MgIr2Ga in P4/mmm was studied in PET-OMat-S (machine-learned potential), where its polycrystalline shear modulus in the Voigt-Reuss-Hill approximation equals 97.37 GPa, its modulus of elasticity (Hill average) equals 249.0 GPa, its C11 equals 323.5 GPa, its C12 equals 107.8 GPa, its C13 equals 131.4 GPa and its C33 equals 298.6 GPa.